crystal & functional & remark & segregation energy relative to the most stable site in bulk Mo (negative = favourable) [eV] \\
\hline
P diffusion along the Σ5(310)[001] symmetric tilt GB in bcc Mo & r2SCAN & this method missed its lab check & -1.61 \\